compound; symmetry; functional; ion-clamped dielectric constant (E_g increased to the HSE06 value); ε_static (E_g widened to the HSE06 value)
Ag2GeS3; Cmc21; PBEsol, with the gap widened to HSE06's; 6.8; 10.3